Calculated properties

| Crystal | Symmetry | System | Functional | Workfunction [eV] |
|---|---|---|---|---|
| (110)-oriented tetragonal MgZrZn2 surface | No. 123 | 10.9 Å film | r²SCAN+SOC | 3.9 |